Computed values

Crystal	Symmetry	Theory	Remark	ΔE$_{mix}$ vs. Fm-3m Al and Fm-3m In [meV/atom]
AlIn$_{3}$	Pm-3m	PET-OMAD-S (machine-learned potential)	doubtful: the cell and its end members may not have kept one structure	110.9